According to LDA, C<sub>2</sub>H<sub>6</sub>Cd (space group P2<sub>1</sub>/c) has a mean electron mass of 0.76 m_e. According to mBJ, zircon-type VLuO<sub>4</sub> (uniaxial strain ε = +1% along [110]) has a mean electron mass of 1.69 m_e.